HfTi2S4Se2 [P-3m1]
functional: r²SCAN
remark: doubtful: the gap is so narrow that the bands may be crossed or inverted
calculated smallest valence-to-conduction band gap at the same k-point: 0.352 eV

CdHg3ZnTe5 [Imm2], at 2 GPa
functional: r²SCAN0
calculated energy band gap: 1.46 eV

Ti3InB [Pm-3m]
functional: GGA-PBEsol
calculated energy band gap: 0.00 eV

WC-type HfS [P-6m2], -1.2% biaxial strain in the (11-20) plane
functional: LDA (VWN)
electronic density of states near the Fermi level (within about 0.2 eV): 0.075 states/eV per atom

ScGaAl3N5 [Imm2]
functional: GGA-PBEsol
arithmetic mean of the Voigt and Reuss shear moduli: 81.15 GPa
E_Hill: 212.4 GPa
Poisson's ratio ν_H in the Hill approximation: 0.308
longitudinal wave speed c_L in a polycrystal: 8.684 km/s
speed of sound (shear waves, polycrystal): 4.571 km/s

Li2InAlS2Se2 [P1]
functional: HISS
electron band mass: 0.32 mₑ

RbMg2BO3Br2 [R32]
functional: r²SCAN
crystal density: 2.693 g/cc
average nearest-neighbor distance: 1.983 angstrom
cell parameter a: 4.976 angstrom
lattice constant c: 30.42 angstrom
mean distance between the magnesium site and the 3 closest atoms: 1.953 angstrom

MgZn2SeTe2 [Imm2]
functional: r²SCAN
softest optical mode frequency at q = 0 (negative if unstable): 57.26 cm-1
Tr(κ_L)/3 at 300 K: 10.95 W/m·K
isotopically pure lattice thermal conductivity κ_pure at 300 K, averaged over x, y and z: 11.38 W/m·K